open-framework Si (Si24), B substitutional, Wyckoff position 8f (0, 0.03, 0.09) by DD-RSH-CAM -> acceptor ionization energy (0/1−) 0.03 eV, (0/1−) charge transition level below the CBM 0.97 eV [observed: Si (diamond, Fd-3m): defect level above the valence band = 0.045 eV (for B, acceptor)]
tetragonal Cd2HgMgSe4 in I-42m, No. 121, substitutional Li impurity at the Mg site by r²SCAN+rVV10 with HSE06 band edges -> (1+/1−) charge transition level above the VBM 0.33 eV, (1+/1−) charge transition level below the CBM 1.28 eV
La2MgTiO6 in P21/c, Ti vacancy by r²SCAN with HSE06 band edges (remark: further charges may be stable) -> (2−/3−) charge transition level above the VBM 1.49 eV, (2−/3−) charge transition level below the CBM 3.45 eV, (3−/4−) charge transition level above the VBM 1.66 eV, (3−/4−) charge transition level below the CBM 3.28 eV
m-HfO2, substitutional In impurity at the Hf site complexed with a substitutional Sc impurity at the Hf site by HSE06 -> acceptor ionization energy (0/1−) 0.59 eV, (0/1−) charge transition level below the CBM 5.10 eV, (1−/2−) charge transition level above the VBM 0.92 eV, (1−/2−) charge transition level below the CBM 4.77 eV
CaFe2O4-type Al2MgO4, H interstitial defect by DD-RSH-CAM -> (1+/1−) charge transition level above the VBM 5.94 eV, (1+/1−) charge transition level below the CBM 3.13 eV
monoclinic H2O3PRb in P2_1/c, No. 14, substitutional F impurity at the O site, Wyckoff 4e, x = 0.45, y = 0.51, z = 0.85 by HSE06 (remark: further charges may be stable) -> (1+/1−) charge transition level above the VBM 4.91 eV, (1+/1−) charge transition level below the CBM 3.19 eV
monoclinic O17P6Sr2 in P2_1, No. 4, substitutional Cl impurity at the O site, Wyckoff site 2a, x = 0.46, y = 0.52, z = 0.56 by HSE06 -> (1+/1−) charge transition level above the VBM 4.32 eV, (1+/1−) charge transition level below the CBM 3.17 eV
hexagonal Bi2O9Si3 in P6_3/m, No. 176, interstitial Si by HSE06 -> (1−/2−) charge transition level above the VBM 4.79 eV, (1−/2−) charge transition level below the CBM 0.29 eV, (2−/3−) charge transition level above the VBM 4.89 eV, (2−/3−) charge transition level below the CBM 0.20 eV
triclinic GaLu5S9 in P-1, No. 2, Ga vacancy by r²SCAN with HSE06 band edges (remark: further charges may be stable) -> (1−/3−) charge transition level above the VBM 1.77 eV, (1−/3−) charge transition level below the CBM 0.99 eV
zircon-type HfO4Si, substitutional Mo impurity at the Si site by HSE06 -> (1−/3−) charge transition level above the VBM 6.52 eV, (1−/3−) charge transition level below the CBM 0.71 eV, (3−/4−) charge transition level above the VBM 6.71 eV, (3−/4−) charge transition level below the CBM 0.52 eV
orthorhombic CsErSe3Zn in Cmcm, No. 63, H interstitial defect by r²SCAN+rVV10 with HSE06 band edges (remark: 4f levels left out) -> (1+/1−) charge transition level above the VBM 1.68 eV, (1+/1−) charge transition level below the CBM 1.37 eV
kyanite-type Al2GeO5, H interstitial defect by HSE06 -> (1+/1−) charge transition level above the VBM 4.51 eV, (1+/1−) charge transition level below the CBM 1.53 eV